Calculated properties

compound	symmetry	system	method	remark	formation energy [eV]
Pd9Cr2Sb	P4/mmm	neutral carbon interstitial defect (C_{i}), 24 atoms per supercell, pure elements as reference	PET-OMat-S (machine-learned potential)	-	1.74
BaO2F	R3m	neutral vacancy on the fluorine sublattice (V_{F}), 32 atoms per supercell, pure elements as reference	DFT (r2SCAN)	-	2.16
AlIn2Sr2	C2/m	neutral strontium self-interstitial (Sr_{i}), 30 atoms per supercell, pure elements as reference	DFT (r2SCAN)	-	1.43
beta-CaB2H8	P4_2/m	neutral vacancy on the calcium sublattice (V_{Ca}), 44 atoms per supercell, pure elements as reference	hybrid DFT (HSE06)	doubtful: it includes the strain energy of another functional's geometry	8.99
InVSc2N	P4/mmm	neutral vacancy on the indium sublattice (v_{In}), 30 atoms per supercell, pure elements as reference	DFT (r2SCAN)	-	3.00
ordered InAs0.4Sb0.6	C2/m	neutral vacancy on the antimony sublattice (V_{Sb}) (site 1 of 2), 30 atoms per supercell, pure elements as reference	DFT (PBEsol)	-	0.25
Hf2Pt9Sb	P4/mmm	neutral Pt vacancy (site 2 of 4), 24-atom cell, from the pure elements	optB88-vdW	doubtful: it includes the strain energy of another functional's geometry	1.80
MgIrP	P31m	neutral O interstitial, 27-atom cell, from the pure elements	DFT-LDA	doubtful: it includes the strain energy of another functional's geometry	-0.90
ZrTaV2Ge2	P4mm	neutral Zr interstitial, 24-atom cell, from the pure elements	r²SCAN+SOC	-	8.19
ScY4Se7	Cm	neutral vacancy on the yttrium sublattice (V_{Y}) (site 2 of 4), 36 atoms per supercell, pure elements as reference	hybrid DFT (HSE06)	doubtful: it includes the strain energy of another functional's geometry	2.58
ordered In0.25Al0.75P0.25As0.75	P3m1	neutral aluminum-on-indium antisite (Al_{In}), 32 atoms per supercell, pure elements as reference	PET-OMat-S (machine-learned potential)	-	-0.81
ordered Hg0.75Zn0.25Se	I-42m	neutral vacancy on the mercury sublattice (V_{Hg}) (site 2 of 2), 32 atoms per supercell, pure elements as reference	DFT (PBEsol)	-	2.01
Pt3MnO6	Cmmm	neutral vacancy on the oxygen sublattice (V_{O}) (4-fold site), 30 atoms per supercell, pure elements as reference	DFT (r2SCAN)	not the ground state	2.86
WHf3O8	P2	neutral vacancy on the oxygen sublattice (V_{O}) (site 1 of 4), 24 atoms per supercell, pure elements as reference	hybrid DFT (HSE06)	doubtful: it includes the strain energy of another functional's geometry	5.33
ordered NbWS1.5Se2.5	Pm	neutral sulfur-on-selenium antisite (S_{Se}) (site 5 of 5), 24 atoms per supercell, pure elements as reference	MACE-MPA-0 (machine-learned potential)	doubtful: it includes the strain energy of another functional's geometry	-0.34
cadmium sulphide (CdS)	R3m	neutral vacancy on the sulfur sublattice (V_{S}) (site 3 of 4), supercell size: 32 atoms, chemical potential limit: Cd-rich	hybrid DFT (HSE06)	-	1.49